Calculations on Au1 Ba1 Sc1 Se3 [P21/m] with r2SCAN+rVV10 yield a formation energy of -1.6 eV per atom.
Calculations on Rh5Pt2 [I4/mmm] with DFT-r2SCAN yield a formation energy of 0.0 eV per atom.
Calculations on As4 Hf1 Ni2 Pd2 Zr2 [Pm] with DFT-r2SCAN yield a formation energy of -0.9 eV per atom.
Calculations on Sc2HfRh [Cmcm] with DFT-r2SCAN yield a formation energy of -0.5 eV per atom.
With DFT-r2SCAN, we obtain for Y2AgAu [P4/mmm] a formation energy of -0.6 eV per atom.
With DFT-r2SCAN, we obtain for B1 Ca2 Ni6 Si1 [R-3m] a formation energy of -0.3 eV per atom.
Calculations on Ir1 Ni1 Te6 [R-3] with DFT-r2SCAN yield a formation energy of -0.1 eV per atom.
Calculations on SrCaMnTiO6 [P4mm] with r2SCAN+U yield a formation energy of -3.0 eV per atom.